Computed values

With hybrid DFT (HSE06), we obtain for ZnGa2P2S [Pmn21] a calculated energy gap of 2.61 eV.
Calculations on Sc2O2Te [No. 11] with hybrid DFT (HSE06) yield a calculated energy gap of 1.81 eV.
Calculations on Ba2MgIr2 [No. 12] with r2SCAN+rVV10 yield a calculated energy gap of 0.00 eV.
With r2SCAN+U+rVV10, we obtain for Ni3Mo4O15 [No. 9] a calculated energy gap of 2.05 eV.